DFT results

Task: estimate the harmonic transition-state theory on RPBE//rev-vdW-DF2 result for the reaction Al(CH3CH(CH2)CH3)2(Cp)* → Al(CH3CH(CH2)CH3)(Cp)* + CH3CH(CH2)CH3* on Al/Cu-terminated θ-CuAl2(101).
Answer: log10 of the backward rate constant in site⁻¹ s⁻¹ at 300 °C and unit coverages 4.0 and log10 of the reactive sticking coefficient at 300 °C -14.2

Q: What does RPBE-D3//r2SCAN+rVV10 give for InMe3 adsorbed on graphite(0001) (molecularly adsorbed at 0.77 per nm²) (remark: not checked against measurements)?
A: The electronic adsorption energy ΔE_ads, exothermic negative is -0.57 eV.

Task: estimate the HSE06 on r2SCAN+rVV10 geometries result for Er-doped polar orthorhombic HfO2 (Pca2₁) with Er on 6.25% of cation sites and charge-compensating vacancies on 1.56% of O sites (film orientation (001), biaxial strain 0%, one Hf30Er2O63 SQS, switching path: uniform, via Pbcm, oxygen through the cation planes) (remark: not checked against measurements).
Answer: polarization switching barrier 194.6 meV per formula unit

Task: estimate the transition-state theory on r2SCAN+rVV10 result for the reaction Si-N + CH3OH → Si-OCH3 + H-N of one molecule with one Si-N bond in a-SiBCN (8 at.% H, Si28B24N54C8H10 supercell) (representative scissile bond of 1.79 Å, attacked Si center 4-fold coordinated by N, departing N 3-fold by Si, angled 114° and 132° from that bond) (remark: not checked against measurements; the glass is a bond-switching model; other bonds change too; this glass's gap and easiest reactions may be those of defects; the attacked bond doesn't fully break; no tunnelling or back reaction).
Answer: lg k at 400 °C (rate constant k in s⁻¹, reactant molecule already beside the bond) -14.2, log10 of the number of reactions per bond per second at 400 °C when equilibrated with the gas at 1 bar -18.2, lg k at 900 °C (rate constant k in s⁻¹, reactant molecule already beside the bond) -3.1 and log10 of the number of reactions per bond per second at 900 °C when equilibrated with the gas at 1 bar -9.0

Task: estimate the r2SCAN+rVV10 result for the reaction O-Hf(NEtMe)3* + H2O → O-Hf(NEtMe)2(OH)* + HNEtMe (co-reactant's ligand exchange; following O-H* + Hf(NEtMe)4 → O-Hf(NEtMe)3* + HNEtMe; the grafted Hf is bonded to two O of the surface) on amorphous InGaZnO4 with 6.9 OH per nm² (1.16 nm² cell) (remark: one patch of a glass that a learned potential made; the reference surface relaxed to a lower form).
Answer: zero-point energy correction to the activation energy from the adsorbed state -0.03 eV, zero-point vibrational contribution to the energy of the activated complex, relative to the separated reactants 0.07 eV, change in zero-point energy on adsorption, before reaction 0.10 eV and change in zero-point energy from the separated reactants to the separated products 0.06 eV

Q: What does DD-RSH-CAM give for a N atom occupying an O lattice site in rhombohedral LAO (remark: this method missed its lab check on levels)?
A: The emission linewidth at room temperature for electron capture by the 0 charge state is 0.69 eV.

Task: estimate the PBEsol on rescaled r2SCAN geometries result for the F_Ni–O_Ni defect pair, with both F and O off-center, in nickel monoaluminide (NiAl) [Pm-3m] (CsCl structure type, 108-site cell, pair separation 2.40 Å (site separation 2.86 Å), no common host neighbour, F with 2 Al neighbours, O with 4 Al neighbours) (remark: not checked against measurements; may include binding to the vacancies beside the guests; the interaction reaches far, so further shells and periodic images may matter).
Answer: binding energy of the complex (positive if association is favoured) 0.961 eV

Q: What does PBEsol on r2SCAN geometries give for one impact of a neutral 5 eV F atom on fluorinated monoclinic HfO2(-111), with 18.3 F per nm² (incident along the normal, aimed at a point 0.1 Å from the highest Hf atom, on a line that passes 0.54 Å from F 1.8 Å above the top and 0.10 Å from Hf at the top, slab at 0 K, at the moment of the greatest force on the projectile) (remark: not checked against measurements; one trajectory, not a mean)?
A: The potential energy V (zero for the slab at rest with the projectile far away) is 1.85 eV.